formula	symmetry	system	functional	result
NbZr4N4	I4/m	(100) surface, 7.1 Å film	vdW-DF3-opt1	work function 2.8 eV
ordered Cd0.75Zn0.25Se0.75Te0.25	Pm	neutral Zn-on-Cd antisite (site 1 of 3), 32-atom cell, from the pure elements	PET-OMAD-S (machine-learned potential)	defect formation enthalpy ΔHf -0.1 eV
Ta2AlC MAX phase	P63/mmc	In substituting for Ta, 1 in 16	r2SCAN+SOC	ΔE_sub 3.6 eV
CuAg2Mg	I-4m2	(100) surface, 5.9 Å film	DFT-LDA	work function 4.4 eV
NbIr	P4/mmm	Rh substituting for Nb, 12.5% Rh	OFR2	density of states within about 0.4 eV of the Fermi energy 0.793 states/eV per atom
CuPd6Nb	P4/mmm	neutral Pd vacancy defect (next to 4 Nb and 8 Pd), 32-atom cell, from the pure elements	GGA-PBEsol	defect formation enthalpy ΔHf 1.9 eV
Mn4UP2	P42/mnm	-	GGA-PBEsol	wavenumber of the lowest-lying optical phonon at the Brillouin zone centre (negative if imaginary) 94.61 1/cm
Y5LaAs6	C2/m	(010) surface, 12.3 Å film	HSE	calculated electronic band gap 0.0 eV
double perovskite MoLa2LiO6	-	neutral Li vacancy defect, 40-atom cell	r²SCAN	total magnetization of the cell 3 μ_B; maximum local spin moment 0.522 μ_B
Ni3Ru5	P3m1	-	r2SCAN-L	density of states within about 0.4 eV of the Fermi energy 1.223 states/eV per atom
Co3U	C2/m	Fe substitutional on Co (site 1 of 3), 1 in 27	r2SCAN+rVV10	ΔE_sub 0.5 eV
ordered Mg0.2Hg0.8Te	R3m	(010) surface, 9.2 Å film	AM05	valence band maximum below the vacuum level 5.1 eV